Calculated properties

thermal ALD, film: NbSi₂, starting surface: NbSi₂(101̄2), Si-terminated, pulse sequence: NbCl₅, SiH₄, doses: 10 Pa for 2 s then 100 Pa for 10 s, with 5 s purges by a mean-field microkinetic model on RPBE//rev-vdW-DF2 (worse than guessing on published processes) (remark: this model missed its lab check; some by-products' volatility is assumed; saturation is unsure, as dense layers rebuild the surface; no growth of NbSi2; that may be false, as this functional puts deposition too far uphill) → net growth per cycle of niobium at a deposition temperature of 100 °C 0.00 atoms/nm², net growth per cycle of silicon at a deposition temperature of 100 °C 0.00 atoms/nm²